Relaxed structures from a DFT study of these cases:
- a Si dangling bond (backed by two C and one N) with Sb in place of the Si near the interface of nitrided SiO2 on 4H-SiC(11-20)
- a Si dangling bond (backed by two C and one N) near the interface of nitrided SiO2 on 4H-SiC(11-20)

They can include metastable forms and reference structures, such as a clean host or a free molecule. Learned potentials proposed many of the starting structures, and made any amorphous part.

A periodic cell (C68H3N12O60SbSi106), relaxed in r2SCAN:
250
Lattice="10.6618 0 0 0 10.0772 0 0.2082 1.0451 27.3764" pbc="T T T"
Si 2.632 0.17 0.595
C 2.721 2.13 0.558
Si 0.946 2.88 0.633
Si 8.014 0.401 0.725
Si 9.948 5.386 0.682
Si 6.194 7.816 0.709
C 6.301 9.689 0.698
Si 6.265 2.853 0.779
Si 4.585 5.285 0.773
Si 0.932 7.841 0.769
N 1.002 9.605 0.848
N 7.851 2.151 0.906
N 0.873 4.643 0.851
N 6.209 4.606 0.894
N 4.62 7.038 0.903
N 10.007 7.136 0.897
C 0.039 2.127 2.13
C 8.931 4.667 2.123
C 7.202 7.171 2.15
C 3.616 9.659 2.124
Si 0.073 0.239 2.168
Si 5.373 0.263 2.197
C 5.345 2.146 2.241
Si 3.58 2.744 2.199
Si 8.909 2.777 2.174
C 3.58 4.641 2.216
Si 1.817 5.272 2.201
Si 7.162 5.284 2.195
C 1.871 7.153 2.218
Si 3.643 7.753 2.205
Si 8.976 7.799 2.179
C 8.96 9.7 2.155
Si 2.717 0.218 3.708
Si 8.067 0.248 3.732
C 2.692 2.118 3.724
C 8.062 2.151 3.749
Si 0.916 2.752 3.721
C 0.932 4.644 3.747
Si 9.819 5.283 3.726
C 9.828 7.184 3.747
Si 6.295 7.799 3.73
C 0.936 9.687 3.737
C 6.284 9.691 3.725
Si 6.269 2.767 3.76
C 6.282 4.661 3.757
Si 4.492 5.274 3.759
C 4.514 7.175 3.763
Si 0.955 7.793 3.752
Si 0.058 0.239 5.28
Si 5.392 0.239 5.269
C 0.048 2.133 5.275
C 5.379 2.135 5.286
Si 3.597 2.751 5.272
Si 8.936 2.761 5.289
C 3.602 4.641 5.288
C 8.937 4.651 5.274
Si 1.824 5.272 5.284
Si 7.162 5.283 5.288
C 1.839 7.17 5.285
C 7.173 7.178 5.273
Si 3.618 7.796 5.287
Si 8.947 7.8 5.283
C 3.612 9.686 5.261
C 8.943 9.689 5.274
C 2.715 2.133 6.818
C 8.047 2.138 6.828
Si 0.938 2.756 6.818
Si 6.269 2.761 6.821
C 0.939 4.645 6.824
C 6.272 4.65 6.825
Si 4.494 5.277 6.824
Si 9.828 5.28 6.818
C 4.502 7.173 6.825
C 9.834 7.174 6.819
Si 0.949 7.796 6.819
Si 6.278 7.8 6.81
C 0.946 9.685 6.823
C 6.276 9.688 6.808
Si 2.721 10.316 6.811
Si 8.054 10.32 6.815
C 7.17 7.175 8.344
Si 5.388 10.321 8.345
C 5.38 2.138 8.352
C 10.712 2.132 8.36
Si 3.603 2.758 8.362
Si 8.936 2.758 8.37
C 3.605 4.647 8.361
C 8.938 4.647 8.36
Si 1.828 5.276 8.36
Si 7.163 5.282 8.359
C 1.839 7.171 8.35
Si 3.614 7.798 8.361
Si 8.946 7.797 8.353
C 3.61 9.688 8.354
C 8.944 9.687 8.354
Si 10.72 10.316 8.367
C 2.708 2.134 9.908
C 8.047 2.139 9.916
Si 0.929 2.751 9.907
Si 6.269 2.765 9.887
C 0.936 4.639 9.899
C 6.273 4.653 9.897
Si 4.498 5.281 9.895
Si 9.822 5.272 9.904
C 4.511 7.178 9.898
C 9.839 7.167 9.885
Si 0.956 7.791 9.886
Si 6.288 7.802 9.88
C 0.948 9.682 9.917
C 6.281 9.69 9.874
Si 2.723 10.316 9.902
Si 8.059 10.322 9.893
C 5.375 2.151 11.411
Si 3.591 2.765 11.448
C 3.618 4.656 11.434
Si 1.83 5.261 11.432
Si 7.151 5.289 11.437
C 1.852 7.166 11.405
C 7.179 7.185 11.412
Si 3.631 7.797 11.44
Si 8.968 7.798 11.419
C 3.616 9.694 11.445
C 8.945 9.688 11.429
Si 5.399 10.327 11.403
C 10.705 2.127 11.452
Si 8.923 2.749 11.483
C 8.924 4.642 11.457
Si 10.722 10.306 11.472
C 6.29 9.694 12.941
C 2.678 2.145 13.027
C 7.987 2.102 13.013
Si 0.895 2.713 13.025
Si 6.242 2.773 12.963
C 0.926 4.622 12.989
C 6.269 4.67 13.019
Si 4.48 5.291 12.995
Si 9.84 5.287 12.971
C 4.553 7.173 13.007
C 9.89 7.178 12.953
Si 1.002 7.78 12.957
Si 6.313 7.81 12.962
Si 2.717 10.337 12.994
Si 8.069 10.295 12.986
C 0.972 9.658 13.057
N 2.018 7.109 14.228
N 5.23 2.147 14.254
N 3.49 4.628 14.313
N 7.312 7.183 14.278
N 9.027 9.601 14.33
N 10.695 1.944 14.359
Si 1.881 5.377 14.414
Si 8.938 7.848 14.427
Si 5.354 10.459 14.364
Si 3.644 2.874 14.463
Si 7.227 5.434 14.466
Si 3.592 7.824 14.47
C 3.658 9.689 14.477
C 8.989 4.798 14.577
Si 10.653 10.291 14.553
Sb 8.834 2.658 14.986
H 3.146 10.048 15.38
O 6.363 10.129 15.576
O 0.913 5.201 15.74
O 6.445 4.945 15.8
O 9.663 7.208 15.763
Si 9.986 5.602 15.931
O 4.181 7.313 15.897
O 3.155 2.519 15.995
O 0.458 9.84 16.081
O 4.145 4.686 17.132
Si 5.727 5.055 17.227
Si 6.392 10.016 17.159
Si 3.331 3.319 17.412
O 9.532 5.128 17.414
Si 4.63 7.596 17.421
O 5.127 9.122 17.605
O 7.768 9.334 17.593
Si 0.534 9.955 17.711
O 6.403 1.411 17.775
O 5.833 6.569 17.768
O 0.38 1.436 18.094
O 1.89 3.57 18.07
O 6.406 3.998 18.236
O 1.958 9.445 18.287
O 4.216 2.509 18.515
O 3.415 7.335 18.453
O 10.079 9.139 18.574
Si 5.825 2.567 18.714
Si 0.925 2.653 18.991
Si 9.871 5.038 18.991
Si 8.525 9.281 19.013
O 0.445 6.038 19.332
Si 2.751 8.506 19.346
O 10.297 3.534 19.403
O 7.889 8.025 19.804
O 8.621 5.495 19.923
O 8.265 10.592 19.941
O 3.964 9.297 20.058
O 6.31 2.337 20.221
O 1.779 2.152 20.266
O 1.796 7.908 20.511
Si 0.668 6.789 20.754
Si 8.437 6.871 20.782
Si 7.208 1.211 20.962
O 9.907 7.409 21.238
Si 4.562 9.783 21.472
O 6.145 10.158 21.46
Si 2.333 1.83 21.736
O 3.734 1.044 21.812
O 1.044 5.714 21.911
O 7.469 6.635 22.043
O 8.06 1.966 22.118
O 1.171 0.959 22.466
O 4.301 8.597 22.54
O 2.631 3.162 22.616
O 9.691 4.112 22.642
O 7.009 4.223 22.937
Si 8.331 3.28 23.036
Si 0.185 5.152 23.17
Si 6.839 5.799 23.296
O 5.301 6.309 23.55
Si 4.94 7.886 23.84
O 10.174 6.361 23.976
O 6.394 8.534 24.053
Si 1.021 10.835 24.064
Si 2.316 3.385 24.189
O 1.207 4.542 24.253
O 10.133 10.716 24.433
O 1.909 9.58 24.519
O 8.589 2.79 24.567
O 7.684 5.985 24.675
O 1.648 2.051 24.812
O 8.887 8.26 25.047
O 7.559 10.526 25.013
O 3.606 3.736 25.08
Si 9.093 6.659 25.119
O 4.009 8.221 25.135
Si 8.896 1.334 25.192
Si 7.432 8.937 25.196
Si 2.849 9.17 25.768
Si 4.043 3.99 26.613
O 9.533 6.122 26.581
O 6.905 8.399 26.619
O 3.391 10.49 26.61
O 9.171 1.317 26.778
O 5.596 3.473 26.826
H 0.409 3.615 26.776
O 4.111 5.619 26.839
O 1.886 8.366 26.792
H 5.97 11.081 27.184

A periodic cell (C68H3N12O60SbSi106, charge -1, net moment 1 μB), relaxed in r2SCAN:
250
Lattice="10.6618 0 0 0 10.0772 0 0.2082 1.0451 27.3764" pbc="T T T"
Si 2.639 0.172 0.605
C 2.728 2.131 0.56
Si 0.952 2.881 0.642
Si 8.019 0.401 0.734
Si 9.956 5.387 0.693
Si 6.198 7.816 0.72
C 6.306 9.689 0.703
Si 6.271 2.854 0.785
Si 4.591 5.285 0.781
Si 0.937 7.842 0.779
N 1.009 9.605 0.849
N 7.858 2.151 0.905
N 0.882 4.645 0.851
N 6.216 4.607 0.894
N 4.623 7.039 0.905
N 10.01 7.138 0.898
C 0.045 2.127 2.13
C 8.938 4.669 2.123
C 3.623 9.66 2.125
Si 0.078 0.239 2.176
Si 5.379 0.264 2.204
C 5.35 2.146 2.243
Si 3.586 2.745 2.206
Si 8.916 2.779 2.181
C 3.586 4.641 2.219
Si 1.823 5.273 2.21
Si 7.168 5.283 2.201
C 1.876 7.153 2.22
C 7.206 7.171 2.153
Si 3.646 7.754 2.215
Si 8.981 7.799 2.186
C 8.966 9.7 2.156
Si 2.722 0.216 3.714
Si 8.074 0.249 3.738
C 2.696 2.117 3.725
C 8.066 2.151 3.747
Si 0.918 2.755 3.727
C 0.939 4.645 3.748
Si 9.825 5.279 3.731
Si 6.3 7.799 3.739
C 0.941 9.687 3.74
C 6.29 9.691 3.729
Si 6.276 2.767 3.764
C 6.29 4.66 3.758
Si 4.497 5.276 3.767
C 4.519 7.175 3.767
C 9.832 7.182 3.751
Si 0.961 7.795 3.76
Si 0.062 0.241 5.284
Si 5.396 0.24 5.275
C 0.052 2.132 5.275
C 5.384 2.134 5.285
Si 3.603 2.753 5.279
Si 8.943 2.763 5.288
C 3.609 4.641 5.289
C 8.942 4.65 5.275
Si 1.831 5.271 5.287
Si 7.168 5.284 5.296
C 1.842 7.169 5.29
C 7.176 7.177 5.276
Si 3.62 7.797 5.292
Si 8.95 7.801 5.29
C 3.617 9.685 5.263
C 8.949 9.688 5.275
C 2.717 2.132 6.817
C 8.051 2.137 6.825
Si 0.943 2.756 6.817
Si 6.271 2.763 6.825
C 0.946 4.644 6.825
C 6.277 4.65 6.826
Si 4.5 5.272 6.827
Si 9.832 5.282 6.824
C 4.505 7.171 6.829
C 9.837 7.174 6.822
Si 0.951 7.796 6.825
Si 6.282 7.8 6.816
C 0.95 9.684 6.827
C 6.28 9.687 6.812
Si 2.725 10.317 6.815
Si 8.057 10.319 6.817
C 7.171 7.173 8.349
Si 5.39 10.321 8.347
C 5.382 2.136 8.353
C 10.715 2.132 8.357
Si 3.607 2.76 8.36
Si 8.938 2.761 8.372
C 3.608 4.647 8.363
C 8.944 4.647 8.36
Si 1.831 5.277 8.365
Si 7.17 5.279 8.359
C 1.841 7.171 8.354
Si 3.616 7.798 8.365
Si 8.947 7.797 8.354
C 3.614 9.687 8.355
C 8.947 9.686 8.355
Si 10.723 10.317 8.369
C 2.71 2.134 9.906
C 8.047 2.139 9.912
Si 0.928 2.753 9.908
Si 6.273 2.765 9.884
C 0.94 4.639 9.901
C 6.277 4.653 9.898
Si 4.5 5.282 9.899
Si 9.826 5.265 9.903
C 4.513 7.177 9.902
C 9.839 7.164 9.887
Si 0.956 7.791 9.889
Si 6.288 7.801 9.884
C 0.95 9.681 9.919
C 6.283 9.689 9.878
Si 2.724 10.316 9.901
Si 8.06 10.324 9.895
C 10.706 2.125 11.45
C 5.377 2.153 11.411
Si 3.592 2.767 11.448
C 3.62 4.656 11.436
Si 1.832 5.257 11.43
Si 7.151 5.289 11.44
C 1.851 7.164 11.409
C 7.179 7.185 11.416
Si 3.63 7.797 11.44
Si 8.969 7.798 11.419
C 3.617 9.695 11.447
C 8.948 9.685 11.429
Si 5.402 10.329 11.402
Si 8.926 2.748 11.476
C 8.923 4.641 11.458
Si 10.723 10.306 11.47
C 6.292 9.694 12.944
C 2.676 2.145 13.027
C 7.992 2.102 13.007
Si 0.891 2.712 13.021
Si 6.247 2.774 12.965
C 0.922 4.622 12.991
C 6.269 4.669 13.023
Si 4.482 5.288 12.992
Si 9.836 5.288 12.971
C 4.553 7.172 13.012
C 9.888 7.178 12.955
Si 1 7.779 12.957
Si 6.314 7.812 12.964
Si 2.716 10.337 12.992
Si 8.071 10.3 12.98
C 0.973 9.656 13.061
N 2.016 7.108 14.233
N 5.228 2.144 14.256
N 3.489 4.629 14.317
N 7.308 7.189 14.286
N 9.025 9.603 14.332
N 10.691 1.945 14.355
Si 1.877 5.375 14.412
Si 8.936 7.85 14.424
Si 5.352 10.458 14.359
Si 3.644 2.875 14.453
Si 7.231 5.435 14.459
Si 3.589 7.822 14.468
C 3.658 9.687 14.478
Si 10.648 10.299 14.546
C 8.99 4.803 14.581
Sb 8.817 2.672 15.004
H 3.144 10.049 15.379
O 6.354 10.128 15.581
O 0.917 5.202 15.749
O 6.441 4.969 15.803
O 9.665 7.213 15.764
Si 9.988 5.604 15.924
O 4.172 7.319 15.908
O 3.158 2.522 15.995
O 0.454 9.85 16.086
O 4.143 4.694 17.141
Si 5.726 5.066 17.225
Si 6.387 10.018 17.16
Si 3.332 3.323 17.404
O 9.536 5.151 17.421
Si 4.625 7.601 17.425
O 5.124 9.126 17.619
O 7.762 9.333 17.6
Si 0.53 9.961 17.708
O 6.405 1.408 17.788
O 5.826 6.575 17.785
O 0.38 1.438 18.113
O 1.895 3.574 18.073
O 6.406 4.004 18.233
O 1.952 9.448 18.291
O 4.216 2.514 18.513
O 3.415 7.342 18.468
O 10.077 9.145 18.579
Si 5.825 2.575 18.71
Si 0.929 2.662 18.995
Si 9.878 5.05 18.991
Si 8.523 9.288 19.014
O 0.453 6.049 19.342
O 10.304 3.547 19.409
Si 2.748 8.516 19.35
O 7.892 8.035 19.816
O 8.631 5.505 19.931
O 8.264 10.6 19.944
O 3.955 9.318 20.064
O 6.308 2.351 20.222
O 1.783 2.167 20.276
O 1.799 7.92 20.524
Si 0.672 6.799 20.762
Si 8.443 6.88 20.788
Si 7.207 1.223 20.96
O 9.911 7.419 21.247
Si 4.561 9.794 21.477
O 6.144 10.171 21.461
Si 2.335 1.842 21.744
O 3.735 1.054 21.829
O 1.047 5.724 21.92
O 7.475 6.642 22.049
O 8.06 1.977 22.116
O 1.172 0.969 22.471
O 4.307 8.602 22.539
O 2.632 3.173 22.625
O 9.696 4.117 22.647
O 7.013 4.231 22.94
Si 8.335 3.286 23.04
Si 0.187 5.16 23.177
Si 6.844 5.807 23.302
O 5.304 6.316 23.55
Si 4.942 7.893 23.843
O 10.172 6.368 23.979
O 6.396 8.539 24.056
Si 1.023 10.841 24.07
Si 2.319 3.394 24.2
O 1.21 4.551 24.26
O 10.133 10.723 24.432
O 1.912 9.586 24.52
O 8.59 2.793 24.568
O 7.687 5.991 24.681
O 1.648 2.059 24.816
O 8.887 8.266 25.048
O 7.561 10.531 25.006
O 3.611 3.742 25.086
Si 9.097 6.666 25.129
O 4.006 8.226 25.131
Si 8.897 1.338 25.197
Si 7.432 8.943 25.203
Si 2.849 9.175 25.776
Si 4.05 3.993 26.625
O 9.542 6.126 26.584
O 6.904 8.404 26.622
O 3.394 10.495 26.608
O 9.172 1.316 26.779
O 5.604 3.476 26.825
H 0.42 3.617 26.78
O 4.12 5.623 26.839
O 1.885 8.369 26.792
H 5.974 11.082 27.19

A periodic cell (C68H3N12O60SbSi106), relaxed in HSE06:
250
Lattice="10.6618 0 0 0 10.0772 0 0.2082 1.0451 27.3764" pbc="T T T"
Si 2.631 0.166 0.614
C 2.721 2.127 0.579
Si 8.012 0.402 0.741
Si 0.948 2.879 0.655
Si 9.951 5.384 0.697
Si 6.198 7.812 0.728
C 6.301 9.686 0.717
Si 6.261 2.849 0.801
Si 4.589 5.279 0.797
Si 0.938 7.839 0.787
N 7.845 2.148 0.93
N 0.873 4.639 0.869
N 6.209 4.599 0.916
N 4.629 7.03 0.925
N 10.015 7.132 0.917
N 1.005 9.601 0.869
C 0.038 2.123 2.145
C 8.933 4.664 2.135
C 3.618 9.654 2.137
Si 0.075 0.234 2.184
Si 5.375 0.259 2.212
Si 3.579 2.739 2.214
Si 8.908 2.773 2.19
C 3.58 4.636 2.233
Si 1.817 5.268 2.216
Si 7.163 5.279 2.212
C 1.877 7.149 2.231
C 7.208 7.166 2.163
Si 3.648 7.747 2.22
Si 8.982 7.794 2.193
C 8.962 9.697 2.165
C 5.342 2.141 2.259
Si 2.718 0.213 3.717
Si 8.068 0.244 3.74
C 2.69 2.112 3.735
Si 0.915 2.747 3.731
Si 9.821 5.279 3.734
Si 6.3 7.794 3.739
C 0.938 9.682 3.748
C 6.286 9.686 3.735
C 8.061 2.146 3.76
Si 6.27 2.762 3.771
C 0.933 4.64 3.757
C 6.284 4.656 3.768
Si 4.494 5.27 3.77
C 4.52 7.17 3.774
C 9.832 7.179 3.757
Si 0.958 7.789 3.761
Si 0.059 0.235 5.287
Si 5.393 0.235 5.275
C 0.047 2.128 5.281
C 5.378 2.13 5.293
Si 3.598 2.746 5.279
Si 8.937 2.757 5.296
C 3.603 4.636 5.295
C 8.938 4.647 5.279
Si 1.827 5.268 5.29
Si 7.165 5.279 5.295
C 1.843 7.165 5.291
C 7.177 7.173 5.279
Si 3.621 7.792 5.294
Si 8.95 7.796 5.289
C 3.614 9.681 5.266
C 8.945 9.685 5.28
C 2.714 2.128 6.82
C 8.046 2.133 6.831
Si 0.939 2.752 6.82
Si 6.269 2.757 6.824
C 0.941 4.64 6.826
C 6.274 4.646 6.828
Si 4.497 5.272 6.826
Si 9.831 5.276 6.819
C 4.506 7.168 6.828
C 9.838 7.17 6.82
Si 0.952 7.792 6.82
Si 6.281 7.795 6.812
C 0.948 9.681 6.826
C 6.278 9.683 6.811
Si 2.722 10.312 6.812
Si 8.054 10.316 6.817
C 1.843 7.167 8.347
C 7.174 7.171 8.341
Si 5.388 10.317 8.343
C 5.379 2.133 8.351
C 10.711 2.127 8.357
Si 3.603 2.754 8.361
Si 8.936 2.754 8.368
C 3.606 4.643 8.359
C 8.939 4.642 8.358
Si 1.83 5.272 8.358
Si 7.166 5.278 8.357
Si 3.617 7.794 8.359
Si 8.949 7.793 8.35
C 3.612 9.684 8.352
C 8.946 9.682 8.352
Si 10.721 10.312 8.366
C 2.708 2.13 9.903
C 8.046 2.135 9.909
Si 0.929 2.746 9.901
Si 6.269 2.761 9.88
C 0.937 4.635 9.892
C 6.274 4.649 9.892
Si 4.5 5.277 9.889
Si 9.824 5.268 9.898
C 4.515 7.174 9.893
C 9.844 7.163 9.878
Si 0.958 7.788 9.879
Si 6.29 7.798 9.873
C 0.95 9.678 9.913
C 6.283 9.686 9.868
Si 2.724 10.312 9.897
Si 8.059 10.318 9.887
C 5.374 2.147 11.4
C 10.703 2.122 11.44
Si 3.591 2.761 11.44
C 8.924 4.638 11.447
C 3.619 4.652 11.423
Si 1.832 5.257 11.421
Si 7.153 5.285 11.428
C 1.856 7.162 11.393
C 7.183 7.181 11.4
Si 3.634 7.793 11.432
Si 8.97 7.795 11.408
C 3.618 9.69 11.436
C 8.947 9.684 11.419
Si 5.4 10.323 11.394
Si 8.922 2.744 11.473
Si 10.723 10.302 11.464
Si 6.24 2.769 12.947
C 9.896 7.174 12.936
Si 1.006 7.778 12.94
Si 6.318 7.806 12.947
C 6.294 9.691 12.93
C 2.676 2.142 13.015
C 7.987 2.1 13
Si 0.893 2.707 13.008
C 0.926 4.617 12.972
C 6.269 4.667 13.007
Si 4.48 5.288 12.98
Si 9.842 5.285 12.955
C 4.558 7.17 12.996
C 0.973 9.655 13.047
Si 2.718 10.334 12.979
Si 8.072 10.291 12.973
N 5.226 2.144 14.233
N 2.024 7.104 14.205
N 10.688 1.941 14.337
N 3.488 4.624 14.292
N 7.32 7.179 14.254
N 9.03 9.597 14.312
Si 5.353 10.458 14.348
Si 3.644 2.873 14.446
Si 1.882 5.376 14.391
Si 7.232 5.434 14.449
Si 8.942 7.843 14.403
Si 3.592 7.823 14.453
C 3.659 9.687 14.458
Si 10.651 10.291 14.541
C 8.992 4.793 14.56
Sb 8.837 2.659 14.953
H 3.147 10.046 15.36
O 6.351 10.134 15.569
O 0.914 5.205 15.714
O 9.665 7.206 15.738
O 6.452 4.958 15.786
Si 9.991 5.604 15.91
O 4.166 7.322 15.887
O 3.161 2.526 15.98
O 0.452 9.858 16.076
O 4.148 4.688 17.109
Si 5.725 5.063 17.207
Si 6.375 10.021 17.151
Si 3.335 3.325 17.395
O 9.548 5.145 17.398
Si 4.617 7.601 17.408
O 5.11 9.126 17.59
O 7.741 9.337 17.603
Si 0.53 9.963 17.706
O 6.391 1.416 17.763
O 5.821 6.575 17.75
O 0.405 1.44 18.101
O 1.9 3.571 18.061
O 6.405 4.006 18.213
O 1.939 9.425 18.289
O 3.411 7.335 18.446
O 4.218 2.522 18.498
O 10.059 9.165 18.559
Si 5.825 2.579 18.696
Si 0.933 2.667 18.99
Si 9.876 5.048 18.975
Si 8.512 9.297 19.013
O 0.45 6.034 19.337
Si 2.743 8.496 19.345
O 10.295 3.542 19.375
O 7.896 8.039 19.812
O 8.624 5.51 19.899
O 8.253 10.605 19.942
O 3.954 9.286 20.059
O 6.309 2.356 20.202
O 1.767 2.191 20.285
O 1.798 7.893 20.514
Si 0.667 6.78 20.76
Si 8.44 6.874 20.773
Si 7.197 1.231 20.954
O 9.908 7.401 21.238
O 6.129 10.183 21.447
Si 4.553 9.791 21.465
Si 2.329 1.846 21.744
O 3.717 1.045 21.794
O 1.034 5.71 21.921
O 7.472 6.63 22.032
O 8.043 1.988 22.11
O 1.169 0.978 22.479
O 4.31 8.615 22.544
O 2.653 3.163 22.634
O 9.679 4.122 22.665
O 7 4.236 22.948
Si 8.317 3.288 23.043
Si 0.18 5.156 23.183
Si 6.841 5.814 23.294
O 5.306 6.329 23.548
Si 4.938 7.902 23.844
O 10.185 6.364 23.999
O 6.391 8.541 24.073
Si 1.018 10.85 24.074
Si 2.323 3.391 24.201
O 1.209 4.539 24.253
O 10.131 10.737 24.446
O 1.895 9.592 24.536
O 8.566 2.785 24.567
O 7.691 5.999 24.669
O 1.653 2.06 24.82
O 7.559 10.523 25.03
O 3.601 3.744 25.105
Si 9.097 6.665 25.131
O 3.997 8.236 25.13
O 8.885 8.263 25.064
Si 8.887 1.34 25.202
Si 7.43 8.937 25.214
Si 2.84 9.178 25.777
Si 4.043 3.99 26.637
O 9.533 6.13 26.595
O 6.905 8.404 26.637
O 3.383 10.492 26.625
O 9.159 1.333 26.787
O 5.593 3.471 26.849
H 0.417 3.616 26.796
O 1.886 8.373 26.805
O 4.115 5.615 26.865
H 5.971 11.077 27.203
